| Formula | Symmetry | Case | Method | Result |
|---|---|---|---|---|
| 2H-NiBaO3 | - | +3% biaxial strain in the (0001) plane | PBEsol | lowest optical phonon at the zone centre (negative if imaginary) -35.32 cm⁻¹ |
| CaScZn4 | Pmmm | - | vdW-DF2 | lowest optical phonon at the zone centre (negative if imaginary) 79.02 cm⁻¹ |
| Ni3RuLu2 | R-3m | -1.2% biaxial strain in the (10-10) plane | r²SCAN | lowest optical phonon at the zone centre (negative if imaginary) 101.3 cm⁻¹ |
| CrCdF6 | R-3 | - | PET-OMat-S (machine-learned potential) | lowest optical phonon at the zone centre (negative if imaginary) 100.4 cm⁻¹ |
| MoTa3N2 | P3m1 | - | PET-OMat-S (machine-learned potential) | lowest optical phonon at the zone centre (negative if imaginary) 39.12 cm⁻¹ |
| NbLi3O4 | I4/mmm | +1.5% biaxial strain in the (110) plane, other dimensions held | r2SCAN+D3(BJ)-ATM | lowest optical phonon at the zone centre (negative if imaginary) -155.5 cm⁻¹; mean electronic relative permittivity 4.500; long-wavelength refractive index (mean over directions) 2.121 |
| PtRbO6Br | P312 | - | SevenNet-0 (machine-learned potential) | lowest optical phonon at the zone centre (negative if imaginary) 60.43 cm⁻¹ |
| SnGeO2 | P4/nmm | +1% uniaxial strain along [100] | rev-vdW-DF2 | lowest optical phonon at the zone centre (negative if imaginary) -34.64 cm⁻¹ |